Calculated properties

Crystal; Symmetry; Functional; Electron mass in the lightest direction [mₑ]; Electron mass in the heaviest direction [mₑ]; Density-of-states mass of the electrons [mₑ]; Electrons' distance to the next band at their edge [eV]; Electrons' least distance to the next band, among the states near their edge [eV]; Hole mass in the lightest direction [mₑ]
InSn2Br4Cl; I4/mcm; r2SCAN; 0.56; 3.57; 2.62; 0.50; 0.00; 1.05